Q: What does RPBE//rev-vdW-DF2 give for the reaction HCOOH* → HCO* + OH* on Mo(321) precovered with 6.3 Br per nm² (1.11 nm² cell) (remark: any barrier to entering the layer is left out)?
A: The transition-state energy referenced to the vapour-phase reactant is 0.78 eV.

Q: What does optB88-vdW//rev-vdW-DF2 give for the reaction HCOOH* → CHOH* + O* on Ru(10-15) precovered with 8.9 CO per nm² (1.35 nm² cell) (remark: the same calculation in rev-vdW-DF2 missed its lab check on clean surfaces' barriers; the barrier may be too high, as the path starts above the reactants' lowest state; the layer rearranges into a higher form than its reference, and a lower one may exist; the search may have missed a lower arrangement of the layer)?
A: The transition-state energy referenced to the vapour-phase reactant is 0.56 eV and the ΔΔE_TS (covered − clean, each vs. gas phase) is 1.10 eV.